Calculated properties

Crystal, Space group, System, Functional, Remark, Result
isolated-molecule (gas-phase) reaction Ti(CH3CH(CH3)O)4 + HCl → Ti(CH3CH(CH3)O)3Cl + CH3CH(CH3)OH, -, -, ωB97X-D3(BJ), -, "activation entropy at 298 K and 1 bar (from separated reactants, singlet path) -154.6 J/(mol K); zero-point contribution to the activation enthalpy (from separated reactants, singlet path) 3.8 kJ/mol"
post-reaction complex of the gas-phase protolysis Co(CH2CHCH2)(CO)3 + (CH3)3CNH2 → Co((CH3)3CNH)(CO)3 + CH3CHCH2, -, spin multiplicity 1, ωB97X-V, -, total Hirshfeld charge on the first reactant's atoms 0.13 e
reaction TiF4* + SiH3* → TiF3* + SiH3F* on Si/Ti-terminated C54-TiSi2(131) (axes a < b < c), -, -, harmonic transition-state theory on RPBE//rev-vdW-DF2, -, "log10 of the forward rate constant in s⁻¹ (200 °C, per site at unit coverages) 0.6; log10 of the forward rate constant in s⁻¹ (300 °C, per site at unit coverages) 2.8; log10 of the forward rate constant in s⁻¹ (400 °C, per site at unit coverages) 4.4; log10 of the backward rate constant in s⁻¹ (300 °C, per site at unit coverages) 4.4"
metathesis reaction GeCl4 + BBr3 → GeBrCl3 + BBr2Cl in the gas phase, -, -, transition-state theory with Eckart tunneling on ωB97M-V//ωB97X-D3(BJ), not checked against measurements, "log10 of the reaction probability per collision (100 °C, high-pressure limit) -19.8; log10 of the reaction probability per collision (200 °C, high-pressure limit) -16.8; log10 of the reaction probability per collision (300 °C, high-pressure limit) -14.8; log10 of the reaction probability per collision (400 °C, high-pressure limit) -13.4"
α-cristobalite SiO2(101) with 4.9 single silanols per nm², -, "band of the Si-O stretch of OH bonded to Si (mixed with the bend of OH bonded to Si; motion of the slab's own bonds; 7 modes per cell) at the reacting site before the step O-SiMe3* + Al2Me6 → O-Al2Me5* + SiMe4 (earlier: SiMe3(NMe2) binds at O-H and loses NMe2 as HNMe2), 1.6 nm² cell", PBEsol, such values missed their lab check in r2SCAN+rVV10, harmonic wavenumber (intensity-weighted mean) 907 cm-1
(100)-oriented Ge slab with a 2×1 reconstruction and every dimer atom singly terminated by Cl, -, "recoil ejection of GeCl from the surface, whole-group kick to GeCl, θ = 25° from the outward normal, φ random over open azimuths, E_recoil = 6.356 eV, 3 Ge-Ge bonds to the surface, Ge 2.03 Å below the top atom, A = 1.28 nm², T = 0 K, one run", r2SCAN molecular dynamics, -, gain in potential energy (at 198.44 fs) 4.50 eV; gain in potential energy (at 242.41 fs) 4.31 eV; gain in potential energy (at 304.89 fs) 4.40 eV; gain in potential energy (at 354.01 fs) 4.52 eV
an O vacancy with added N near the interface of monoclinic HfO2(001) on amorphous SiO2, -, 0.8 Å into the monoclinic HfO2 from interface 2, HISS, one site in one model; a lower state of another sort isn't counted; not checked against measurements, binding energy (positive if bound) relative to a free N atom (Fermi level at mid-gap of monoclinic HfO2) 3.06 eV
amorphous InGaZnO4 surface at a coverage of 6.9 OH per nm², -, "surface O atom (bonded to Ga and In, and to Ti of the adsorbate; 0.4 Å below the adsorbate-free surface's top heavy atom) beside the adsorbed product of the step O-Ti(NMe2)3* + H2O → O-Ti(NMe2)2(OH)* + HNMe2 (earlier: Ti(NMe2)4 binds at O-H and loses NMe2 as HNMe2), surface concentration Γ = 0.86 nm⁻²", r2SCAN ΔSCF on r2SCAN+rVV10 geometries, "its lab check passed, but had no case like this; one small patch, and a learned potential made the glass; the surface is metastable, as it has a lower form; the product may have lower forms", "core-level O 1s binding energy (from the vacuum level of the adsorbate-free surface, calibrated to one measured line) 534.60 eV; core-level O 1s binding-energy shift (relative to the substrate's own line) 0.06 eV; initial-state part of the O 1s shift (relative to the substrate's own line) -0.11 eV; final-state (screening) part of the O 1s shift (relative to the substrate's own line) 0.17 eV"
monoclinic hafnium oxide, -, "Ti–Mg complex (Ti_Hf–Mg_Hf), spin magnetic moments of 0 and 1 μB in charge states 0 and -1, respectively, metastable in charge state -1", r2SCAN, "one charge is never the lowest (negative U); the carrier moves to other atoms on the way, and a lower barrier may exist; one vibration describes it poorly; such barriers missed their lab check, and real ones can be far lower", classical capture barrier from the configuration-coordinate curves (electron capture at charge 0) 0.19 eV
hexagonal molybdenum monocarbide, No. 187, "vacancy-mediated migration of Ni, replacing molybdenum, with a molybdenum-site vacancy as its partner", PBEsol on r2SCAN geometries, the same calculation in r2SCAN missed its lab check, activation energy of diffusion at a fixed vacancy concentration 2.56 eV
aqueous [AsO2(C6H4O2)]³⁻ ion, -, "trigonal pyramidal, singlet, ligand bound by 1 phenolic O; ligand, in any protonation state: catecholate", B3LYP-D4/C-PCM with 12 explicit outer waters, -, mean bond length from As to the ligand's phenolic O 1.955 Å; mean bond length from As to oxo 1.750 Å; number of hydrogen bonds donated to the outer waters 0.00; number of hydrogen bonds accepted from the outer waters 10
hexagonal tantalum nitride, No. 187, "substitutional Cr on the Ta site (Cr_Ta), chemical potentials bounded by the elemental phases or spontaneous vacancy formation, competing compounds not considered", r2SCAN, not checked against measurements, "solution energy (Ta-rich, Cr from bulk Cr) 2.08 eV; solution energy (N-rich, Cr from bulk Cr) -0.57 eV"
gaseous CdH, -, name: cadmium monohydride, binary-encounter-Bethe (BEB) theory on G0W0 levels//ωB97X-D3(BJ), not checked against measurements, total electron-impact ionization cross section at 50 eV 5.40 Å²; total electron-impact ionization cross section at 70 eV 5.54 Å²; total electron-impact ionization cross section at 100 eV 5.37 Å²; total electron-impact ionization cross section at 200 eV 4.40 Å²; total electron-impact ionization cross section at 500 eV 2.74 Å²; total electron-impact ionization cross section at 1000 eV 1.71 Å²
TiAl thermal ALD (TiBr4 → AlH(CH3)2) on Al-terminated gamma-TiAl(110), -, "doses: 10 Pa for 2 s then 100 Pa for 10 s, with 5 s purges", a mean-field microkinetic model on rev-vdW-DF2 (worse than guessing on published processes), "this model missed its lab check; some by-products' volatility is assumed; saturation is unsure, as dense layers rebuild the surface; no growth of TiAl, with solid TiC favoured; that may be false, as this functional puts deposition too far uphill; not yet steady", net Al growth per cycle (100 °C) 0.011 atoms/nm²
a-La2Hf2O7, -, "reaction La-O + H2O → La-OH + H-O of one molecule with one La-O bond, one reaction site selected for a low transition state, bond length 2.42 Å, 6 O on the attacked La, 1 Hf and 2 La on the leaving O, angles to that bond at O of 104° and 131°", r2SCAN on r2SCAN+rVV10 geometries, "barely checked against measurements; a learned potential made the glass; other bonds change too; probably about 0.2 eV too low, to judge by coupled cluster on molecules; the search is unsure in glasses with a metal; next to no barrier is left with zero-point energy; the attacked bond doesn't fully break", activation barrier (from the molecule's lowest state beside the bond) 0.08 eV
Ga dangling bond (backed by two As and one O) with an added Cl near the Al2O3/cation-terminated In0.5Ga0.5As(001) interface, -, "0.3 Å deep in In0.5Ga0.5As, measured from interface 2, its cation-terminated (001) bottom face adjoining Al2O3", HISS, "one site in one model; the site was built around H, so may be tight; a lower structure may be missing; the passivant also bonds to other atoms; not checked against measurements", "passivation reaction energy (negative if exothermic) exchanging atoms with Cl2 molecules (Fermi level at mid-gap of In0.5Ga0.5As) -1.82 eV; passivation reaction energy (negative if exothermic) from HCl, releasing 1/2 H2 (Fermi level at mid-gap of In0.5Ga0.5As) -0.80 eV"
silicon, -, "Si–Bi complex (Si_i–Bi_Si), charge 0, spin 1/2, about Cs symmetry, nucleus: Bi with 5 Si at 2.53 to 3.06 Å, part of the defect and with the most spin", DD-PBE0 on HSE06 geometries, -, net spin on the atom (in its Voronoi cell) 0.348 electrons
all-amorphous Al2O3-on-In3GaZn2O8 stack, -, O atom (bonded to 2 Ga at 1.81 to 1.91 Å and 1 Zn at 1.94 Å; 2.7 Å from the defect's centre; 2.3 Å into the amorphous In3GaZn2O8 from the interface) at an O vacancy with added NH (charge +3; spin moment 1 μB; 1.0 Å into the amorphous In3GaZn2O8 from the interface) in a stack, PBEsol ΔSCF on HSE06 geometries, atoms' shifts narrowly missed their lab check; one small model of the interface; the mean of any spin-split line; includes a wider rearrangement of the stack; atoms move off their sites, core-level O 1s binding-energy shift (relative to the same atom without the defect) 0.38 eV
4H-silicon carbide, -, "complex formed by substitutional vanadium on the Si site and substitutional Mg on the Si site, 4H structure, defect charge +1, electron spin 1, one hexagonal and one quasicubic Si lattice site, nearly Cs-symmetric", HSE06, -, net spin on all the C atoms 1.85 electrons; net spin on all the Mg atoms 0.10 electrons; net spin on all the Si atoms 0.07 electrons; net spin on all the V atoms -0.02 electrons
the gas-phase insertion BBr3 + SiF2 → BBr2SiBrF2, -, -, transition-state theory with Eckart tunneling on PBE0-D3(BJ)//ωB97X-D3(BJ), the same calculation in ωB97M-V missed its lab check on rates; may be far slower at low pressure, "log10 of the rate constant in cm³ molecule⁻¹ s⁻¹ (100 °C, high-pressure limit) -13.7; log10 of the rate constant in cm³ molecule⁻¹ s⁻¹ (200 °C, high-pressure limit) -13.8; log10 of the rate constant in cm³ molecule⁻¹ s⁻¹ (300 °C, high-pressure limit) -13.8; log10 of the rate constant in cm³ molecule⁻¹ s⁻¹ (400 °C, high-pressure limit) -13.8"
amorphous In-Ga oxide (In:Ga = 1:2), -, "O atom (bonded to 2 In and 1 Ga at 1.86 to 2.35 Å), defect-free, quenched sample 4", LAK on r2SCAN geometries, such values missed their lab check; a learned potential made the glass, quadrupole coupling C_Q of ¹⁷O 3.96 MHz
initially adsorbate-free Mo(110) slab with Cl added at an areal density of 1.2 nm⁻², -, "recoil ejection of Cl from the surface, outermost Cl atom with 3 Cl-Mo bonds to the surface, recoil along the outward surface normal, 0.84 nm² cell, 0 K", r2SCAN molecular dynamics, not checked against measurements, outward kinetic energy left to the Cl once it has escaped (estimated after a recoil of 4.639 eV) 0.13 eV; outward kinetic energy left to the Cl once it has escaped (estimated after a recoil of 6.489 eV) 2.01 eV
cubic trimolybdenum silicide, No. 223, "vacancy-mediated migration of Cd, replacing molybdenum, with a molybdenum-site vacancy as its partner", RPBE on r2SCAN geometries, the same calculation in r2SCAN missed its lab check; an upper bound, activation energy of diffusion at a fixed vacancy concentration 1.74 eV
"loss of one H atom from adsorbed SiHF to the Ir(100) surface, leaving SiF* and H*", -, -, rev-vdW-DF2, the saddle is mainly another motion than the bond's breaking, Si-H distance in the transition state (breaking bond) 1.51 Å; magnitude of the transition state's imaginary frequency (rigid slab) 43 cm-1; net Bader charge on the adsorbate in the transition state 0.67 e; zero-point correction to the forward barrier -0.02 eV
the aqueous oxidation of the Si-Si bond of SiH3-SiH3 (a cluster model of silicon) by H2O2, -, "4 further explicit waters, etchant at 1 mol/L, multistep oxidation", PBE0-D3(BJ)/SMD//B3LYP-D4, this method missed its lab check, "Gibbs energy of the reactant complex relative to the separated reactants (25 °C) 28.7 kJ/mol; Gibbs energy of the intermediate relative to the separated reactants (with the bond whole, 25 °C) 90.8 kJ/mol; Gibbs energy of the second transition state relative to the separated reactants (Si-O forms, Si-Si breaks, O-O breaks and H transfer, 25 °C) 111.0 kJ/mol; Gibbs energy of the product complex relative to the separated reactants (25 °C) -455.4 kJ/mol"
Sb substituting for Si at the (211) twin boundary in C11b WSi2, -, "substituting for Si 1.2 Å from the boundary plane, one solute atom per 0.85 nm²", r2SCAN, not checked against measurements, segregation energy from a substitutional site in bulk WSi2 (negative if bound) -0.40 eV
interstitial H in amorphous In-Sn oxide (In:Sn = 5:1), -, "mean over 11 sites with 2 In around the site, Fermi level at the conduction band minimum, against ½H2", HSE06, a learned potential made the glass; not checked against measurements, "formation energy (charge -1, counting only the hydride at -1) 1.65 eV"
cubic rhodium, No. 225, "free-standing (110) slab, 2.96 nm thick,, 22-layer slab", r2SCAN, "not checked against measurements; magnetic here, unlike the bulk, perhaps spuriously", excess energy over the bulk crystal (0 K) 0.150 eV/atom; excess energy per nominal surface area (0 K) 2.58 J/m²
aluminum nitride, -, "vacancy–Y complex (V_N–Y_Al), charge 0, spin 1/2, about Cs symmetry, nucleus: Al with 3 N at 1.86 to 1.93 Å, 2.98 Å from the atom with the most spin, mean of 2 alike", r2SCAN on HSE06 geometries, the isotropic part lacks core polarization, isotropic ²⁷Al hyperfine coupling a 21.9 MHz; axial ²⁷Al hyperfine coupling b (A∥ = a + 2b) 6.39 MHz
one Ar atom on free-standing graphene with a ten-atom hole (two fused rings) whose 8 rim atoms each carry one H, -, at the saddle point for passage through the sheet, r2SCAN+rVV10, -, widening of the opening (mean in-plane move of the nearest H atoms away from the guest) 0.12 Å
polar orthorhombic (Pca21) HfO2 with Sc on 6.25% of the cation sites and V on 6.25% of the cation sites, -, "unstressed, disorder represented by a single Hf28Sc2V2O64 quasirandom cell", r2SCAN+rVV10, -, mean Bader charge of Sc 2.14 e; mean Bader charge of Hf 2.73 e; mean Bader charge of V 2.37 e; mean Bader charge of O -1.33 e
amorphous indium gallium zinc oxide with an atomic ratio of In:Ga:Zn = 5:1:6, -, "O atom (neighbours Zn at 1.95 Å (which has 4 O), Zn at 2.01 Å (5 O), Zn at 2.04 Å (4 O), Zn at 2.07 Å (4 O)), undefected host, quenched structure no. 5, broadening width 1 eV, energies corrected to reproduce the experimental peak in ZnO", LAK with a full core hole on r2SCAN geometries, such values missed their lab check; a learned potential made the glass, onset of the O K-edge absorption (where the cross-section reaches 0.25 Mb) 532.03 eV; centroid of the O K-edge absorption (over 528 to 548 eV) 538.07 eV; peak energy of the O K-edge absorption (the only peak) 535.1 eV